Simulation summary

rhombohedral KInS2 [R-3m] (+1.5% biaxial strain in the (0001) plane) was studied in DFT-PBEsol, where its electron band mass equals 0.20 m_e.

Within GLLB-SC, Hf2SnO6 [I4/mmm] (at 4 GPa) is found to have an electron band mass of 0.40 m_e.

Within DFT (r2SCAN), monoclinic ordered Ge0.25Si0.75O2 [C2/m] (-1% uniaxial strain along [001]) is found to have an electron band mass of 0.48 m_e.

rhombohedral ordered Ga0.8Al0.2P0.2As0.8 [R3m] was studied in DFT-PBEsol, where its electron band mass equals 0.06 m_e.

Within TPSS, NaAgBr2 [P3m1] (on the lattice of NaAgCl2) is found to have an electron band mass of 0.27 m_e.

TlPbI3 [Pm-3m] (at 4 GPa) was studied in rVV10 (remark: doubtful), where its electron band mass equals 0.61 m_e.

Within DFT (LDA), orthorhombic Sn2BiTaO6 [Pmm2] is found to have an electron band mass of 0.54 m_e.

Within PBE+D4, orthorhombic Ga3PAs2 [Imm2] is found to have an electron band mass of 0.04 m_e.

hexagonal ordered AlSe0.5S0.5 [P-6m2] (+1.5% biaxial strain in the (0001) plane) was studied in PBE+D3(BJ) (remark: doubtful: the result may have an error that comes from the set-up or the analysis), where its electron band mass equals 0.75 m_e.

Within revPBE, CdPbTe2 [P3m1] is found to have an electron band mass of 0.22 m_e.

Within GFN1-xTB (tight binding), a 2D sheet of ordered ZrS1.25Se0.75 (+1.6% biaxial strain in its plane) is found to have an electron band mass of 1.34 m_e.

ScInN2 [R-3m] was studied in LAK, where its electron band mass equals 0.76 m_e.